Computed values

| Crystal | Space group | Functional | Lattice constant a [Å] | Lattice constant b [Å] | Lattice constant c [Å] | Density [g/cm³] | Mean distance to the nearest neighbour [Å] | Shortest distance from O to its first shell of neighbours [Å] |
|---|---|---|---|---|---|---|---|---|
| orthorhombic TiNbO4 | Pmn2_1 | GGA-PBEsol | 2.946 | 9.469 | 4.736 | 5.146 | 1.971 | 1.927 |